Calculated properties

According to r²SCAN+U, sodium copper platinum oxide (Na₂CuPt₂O₆) (C2/m) has a ΔH_f of -1.1 eV atom⁻¹. At the r2SCAN level, YAu2Sn (P63/mmc) shows a ΔH_f of -0.7 eV atom⁻¹. At the r²SCAN+U+rVV10 level, manganese vanadium oxide (Mn₂VO₉) (P2₁) shows a ΔH_f of -1.2 eV atom⁻¹. According to r2SCAN, titanium iron carbide (TiFeC) (P6̄2m) has a ΔH_f of -0.4 eV atom⁻¹. According to r²SCAN+U, tin molybdenum oxide (SnMo₅O₈) (P2₁/c) has a ΔH_f of -1.6 eV atom⁻¹. According to r2SCAN, TaMo₅ intermetallic (C2/m) has a ΔH_f of -0.1 eV atom⁻¹. As measured, La2Se3 (cubic, I-43d) has a formation enthalpy of -933 kJ/mol (298 K). According to r²SCAN+rVV10, lanthanum sesquiselenide (R3̄c) has a ΔH_f of -2.2 eV atom⁻¹. According to r2SCAN, Zr₂Cu₂GeSiP₂ (P4̄m2) has a ΔH_f of -0.8 eV atom⁻¹. According to r2SCAN, Sc2AgGa (Fm-3m) has a ΔH_f of -0.5 eV atom⁻¹. At the r2SCAN level, Mg₈AgAu₂ intermetallic (Immm) shows a ΔH_f of -0.3 eV atom⁻¹. At the r2SCAN level, Ti₄Mn₅Al intermetallic (P4/mmm) shows a ΔH_f of -0.2 eV atom⁻¹. At the r2SCAN level, copper chromium niobium sulfide (Cu₂Cr₃NbS₈) (C2) shows a ΔH_f of -0.9 eV atom⁻¹. At the r²SCAN+rVV10 level, C₁₄H₁₂ClNO₃S (P1̄) shows a ΔH_f of -0.2 eV atom⁻¹. According to r2SCAN, Hf₅Co₂Au intermetallic (I4/mcm) has a ΔH_f of -0.3 eV atom⁻¹. According to r2SCAN, scandium platinum silicide (ScPt₃Si₂) (C2/m) has a ΔH_f of -1.0 eV atom⁻¹. At the r²SCAN+rVV10 level, RbSnI2Br (P21/m) shows a ΔH_f of -1.1 eV atom⁻¹.